| crystal | symmetry | case | functional | harmonic wavenumber [cm-1] |
|---|---|---|---|---|
| InGaZnO4 | P2/m, #10 | H–N complex (H(i)–N(O)), Ga and Zn ordered in rows, charge 0, Cs symmetry, local vibrational mode: the 3rd highest of 3, a bend or wag of H across its bond to N | HSE06 at r²SCAN's lattice | 924 |